First-principles data

| Compound | Symmetry | System | Method | Remark | Result |
|---|---|---|---|---|---|
| diamond cubic Si | Fd-3m | Sn on Si's site next to interstitial Cu, charge 0, spin 1/2, about C2v symmetry, nucleus: Cu with 9 Si at 2.44 to 2.79 Å and 1 Sn at 2.77 Å, part of the defect and with the most spin | r²SCAN on HSE06 geometries | probably depends on the cell's size | net spin within the atom's Voronoi cell 0.102 electrons |
| monoclinic ZrO$_{2}$ | - | $\mathrm{S_{O}}$, charge -1, spin 1/2, on the O site with 3 Zr at a mean 2.09 Å, about C1 symmetry, nucleus: Zr with 7 O at 2.07 to 2.28 Å, 3.17 Å from the atom with the most spin | PBEsol on HSE06 geometries | - | net spin within the atom's Voronoi cell 0.150 electrons |
| cubic GaAs | - | $\mathrm{Pt_{Ga}}$, charge 0, spin 3/2, about Td symmetry, nucleus: Ga with 4 As at 2.45 to 2.46 Å, 8.01 Å from the atom with the most spin, mean of 12 alike | r²SCAN on HSE06 geometries | the ground state is unsure | net spin within the atom's Voronoi cell 0.007 electrons |
| m-HfO$_{2}$ | - | $\mathrm{Nb_{Hf}}$–$\mathrm{Y_{Hf}}$, charge +1, spin 1/2, about C1 symmetry, nucleus: Nb with 7 O at 1.88 to 2.24 Å, part of the defect, 3.71 Å from the atom with the most spin | PBEsol on HSE06 geometries | - | net spin within the atom's Voronoi cell -0.003 electrons |
| 4H-SiC | - | $\mathrm{Be_{Si}}$, 4H polytype, charge -1, spin 1/2, on the hexagonal site of Si, about Cs symmetry, nucleus: Si with 4 C at 1.85 to 1.90 Å, 1.85 Å from the atom with the most spin, mean of 2 alike | PBEsol on HSE06 geometries | - | net spin within the atom's Voronoi cell 0.009 electrons |
| zinc-blende GaP | F-43m | $\mathrm{Li_{Ga}}$, charge -1, spin 1/2, about C3v symmetry, nucleus: P with 4 Ga at 2.36 to 2.38 Å, 3.75 Å from the atom with the most spin, mean of 3 alike | r²SCAN on HSE06 geometries | - | net spin within the atom's Voronoi cell 0.047 electrons |
| Si2N2O | Cmc21 | B on Si's site next to O on N's site, charge -1, spin 1/2, about C1 symmetry, nucleus: Si with 1 O at 1.65 Å and 3 N at 1.69 to 1.75 Å, 3.07 Å from the atom with the most spin | DD-PBE0 on HSE06 geometries | this charge is never the stable one | net spin within the atom's Voronoi cell 0.037 electrons |
| theta-Al$_{2}$O$_{3}$ | C2/m | $\mathrm{F_{O}}$–$\mathrm{F_{O}}$, charge +1, spin 1/2, on the O site with 3 Al at a mean 1.83 Å and the O site with 3 Al at a mean 1.79 Å, about C1 symmetry, nucleus: F with 3 Al at 1.84 to 1.98 Å, part of the defect, 1.9 Å from the atom with the most spin | PBEsol on HSE06 geometries | this charge is never the stable one | net spin within the atom's Voronoi cell 0.105 electrons |
| bixbyite In$_{2}$O$_{3}$ | - | $\mathrm{Mo_{In}}$–$\mathrm{O_{i}}$, charge 0, spin 1/2, on the In site with 6 O at a mean 2.19 Å, about C1 symmetry, nucleus: Mo with 7 O at 1.80 to 2.38 Å, part of the defect and with the most spin | PBEsol on HSE06 geometries | - | net spin within the atom's Voronoi cell 0.587 electrons |
| HfZrO$_{4}$ | Pc | $\mathrm{Al_{Zr}}$–$\mathrm{H_{i}}$, polar orthorhombic phase, Hf and Zr in alternate (001) planes, charge -1, spin 1/2, about C1 symmetry, nucleus: Zr with 7 O at 2.09 to 2.48 Å, with the most spin | HSE06 | this charge is never the stable one | net spin within the atom's Voronoi cell 0.471 electrons; integrated s spin density inside the atomic PAW sphere 0.039 electrons; p-orbital spin population in the atom's PAW sphere -0.001 electrons; d-orbital spin population in the atom's PAW sphere 0.347 electrons; f-projected spin magnetization within the atom's PAW sphere 0.001 electrons |
| hafnon (HfSiO$_{4}$) | - | $\mathrm{P_{Si}}$–$\mathrm{Y_{Hf}}$, charge +1, spin 1/2, about Cs symmetry, nucleus: Si with 4 O at 1.59 to 1.69 Å, 1.69 Å from the atom with the most spin | r²SCAN on HSE06 geometries | - | net spin within the atom's Voronoi cell -0.013 electrons |
| hexagonal La2O3 | P-3m1 | Ge on La's site, charge 0, spin 1/2, about C3v symmetry, nucleus: La with 7 O at 2.39 to 2.74 Å, 5.78 Å from the atom with the most spin, mean of 3 alike | r²SCAN on HSE06 geometries | this charge is never the stable one | net spin within the atom's Voronoi cell 0.001 electrons |